{"compound": "LiHg2", "space_group": "P6/mmm", "method": "isotropic Eliashberg theory in PBEsol", "Tc (isotropic Migdal–Eliashberg) [K]": 2.8}
{"compound": "K2ZrO3", "space_group": "C2/m", "method": "hybrid DFT (HSE06)", "theoretical direct band gap [eV]": 5.80}
{"compound": "Cs2SnBiAs", "space_group": "Pbam", "method": "DFT (r2SCAN)", "net spin moment [Bohr magnetons per atom]": 0.00}
{"compound": "TlTa(BO3)2", "space_group": "R-3", "method": "DFT (PBEsol)", "net spin moment [Bohr magnetons per atom]": 0.00}
{"compound": "Li4(CN2)S", "space_group": "P4/mmm", "method": "r2SCAN+rVV10", "hole effective mass in the heaviest direction [m_e]": 1.18, "VB1–VB2 splitting at the VBM [eV]": 0.00, "minimum energy separation to the next conduction band for states near the CBM [eV]": 2.49, "minimum same-k energy spacing between the topmost valence band and the next near the valence band maximum [eV]": 0.00}
{"compound": "KSn3P3", "space_group": "P3m1", "method": "r2SCAN+rVV10", "ΔHf [eV atom⁻¹]": -0.19}
{"compound": "SiClF2", "space_group": "P2_1/c", "method": "r2SCAN+rVV10 with independent particles and HSE06's gap, at long wavelengths", "static birefringence Δn (IPA)": 0.073, "index of refraction n(λ → ∞) at the independent-particle level": 1.63}
{"compound": "YSeF", "space_group": "P6_3/mmc", "method": "DFT (r2SCAN)", "ΔHf [eV atom⁻¹]": -3.18}
{"compound": "Na3YF6", "space_group": "R3", "method": "DFT (r2SCAN)", "optical permittivity ε_opt": 1.91, "lowest zone-centre optical mode frequency [cm^-1]": 135, "maximum zone-center phonon frequency with LO-TO splitting [cm^-1]": 493}
{"compound": "HfZrSe6", "space_group": "Pm", "method": "derived from a calculation of effective masses (r2SCAN on HSE06+D3's structure, without spin-orbit coupling)", "minimum in-plane me* (r2SCAN) [m_e]": 0.12, "r²SCAN intralayer electron mass anisotropy ratio (heaviest/lightest direction)": 56.8}
{"compound": "Tc2FeP4", "space_group": "C2/m", "method": "DFT (r2SCAN)", "net spin moment [Bohr magnetons per atom]": 0.00}
{"compound": "S2O5", "space_group": "P-1", "method": "r2SCAN+rVV10", "theoretical VBM–CBM gap [eV]": 5.09}
{"compound": "BaHgPb", "space_group": "P6_3/mmc", "method": "r2SCAN+rVV10", "ΔHf [eV atom⁻¹]": -0.64}
{"compound": "LiCuO2", "space_group": "C2/m", "method": "r2SCAN, of the electrons alone", "RI": 2.550, "birefringence": 1.362}
{"compound": "Zr2SeBr5", "space_group": "Amm2", "method": "rev-vdW-DF2", "ΔHf [eV atom⁻¹]": -1.37}
{"compound": "Hg2SiO4", "space_group": "Fddd", "method": "an optimally tuned hybrid (PBE-based, with a spin-orbit correction)", "theoretical band gap indirectness (E_dir − Eg) from the optimally tuned hybrid [eV]": 0.00}